bilayer van der Waals heterostructure of MgBr$_2$ on GaSe in the antiparallel AbbA AcB configuration, bottom-up stacking notation, uppercase anions, strained into a commensurate 1×1 cell | r2SCAN+rVV10 (remark: not checked against measurements) | E$_{rel}$ (reference stacking: AbbA BaC): 55.56 meV per unit cell | distance from the top atomic plane of the lower layer to the bottom atomic plane of the upper layer: 3.935 Å | Δφ (electrostatic potential in vacuum, above minus below): 33.7 mV